First-principles data

DFT-r2SCAN gives RhCa₂ (Fm-3m) a magnetic moment of 0.00 μB per atom.
DFT-HSE06 gives In₃CuSb₂Te₂ (P-4m2) a magnetic moment of 0.00 μB per atom.
DFT-r2SCAN gives GaZn₂Ti (P4/mmm) a magnetic moment of 0.00 μB per atom.
r2SCAN+rVV10 gives SrO₂ (Pnma) a magnetic moment of 0.00 μB per atom.
DFT-r2SCAN gives Al₂SeS₂ (I4₁md) a magnetic moment of 0.00 μB per atom.
DFT-HSE06 gives NbTaAg₂O₆ (P4/mmm) a magnetic moment of 0.00 μB per atom.
DFT-r2SCAN gives AlZr₄Si (I422) a magnetic moment of 0.00 μB per atom.
HSE06+D3 gives Ti₁₂HgPb₇O₃₂ (Cm) a magnetic moment of 0.00 μB per atom.
r2SCAN+U gives MnMgSiO₄ (Pnma) a magnetic moment of 0.00 μB per atom.
B3LYP gives PdZn8In7P8S8 (R3m) a magnetic moment of 0.00 μB per atom.
r2SCAN+rVV10 predicts that CuC₂H₄SI (P4/n) has a magnetic moment of 0.00 μB per atom.
DFT-r2SCAN predicts that Y3SbO7 (Cmcm) has a magnetic moment of 0.00 μB per atom.
DFT-HSE06 predicts that AgPN₂ (I-42d) has a magnetic moment of 0.00 μB per atom.
DFT-r2SCAN predicts that tyrrellite (Co₂CuSe₄) has a magnetic moment of 0.00 μB per atom.
DFT-r2SCAN gives KSbO3-type Ir₃La₃O₁₁ (remark: the magnetic order is undecided) a magnetic moment of 0.00 μB per atom.
DFT-HSE06 predicts that Mg2Sn2AsP3 (C2) has a magnetic moment of 0.00 μB per atom.